Compound & Symmetry & System & Theory & Theoretical bandgap energy [eV] & lab value \\
\hline
HP1-silicon(IV) sulfide & - & - & BEEF-vdW & 3.44 & - \\
C$_{4}$H$_{12}$I$_{4}$N$_{2}$ & #2 & at 9 GPa & rVV10 & 1.14 & - \\
CaO$_{2}$Zn & #59 & - & HSE & 4.04 & - \\
Pt$_{2}$S$_{10}$VZr$_{2}$ & #164 & - & LDA & 0.00 & - \\
Au$_{3}$BiTe$_{4}$ & #12 & constrained to the Ag$_{3}$BiTe$_{4}$ lattice & HSE & 0.00 & - \\
CuMnSc$_{2}$Si$_{4}$ & #38 & - & OFR2 & 0.00 & - \\
monoclinic fergusonite lutetium orthoniobate & - & +1.5% biaxial strain parallel to (001) & HSE & 5.36 & - \\
BrCsI$_{2}$Sn & #47 & - & HSE06@PBE & 2.05 & BrCsI2Sn (phase not stated): optical gap = 1.37 eV (Tauc plot) \\
MgHgZn2TeSe3 & Cm & Cm order with 67% unlike pairs & HSE & 1.76 & - \\
BrCl$_{14}$P$_{3}$ & #87 & - & HSE & 2.82 & - \\
BeFeSi & #107 & - & r2SCAN0 & 2.55 & - \\
Pt2CoNiAl6 & Pm & +4.5% biaxial strain in the (001) plane & GGA-PBEsol & 0.00 & - \\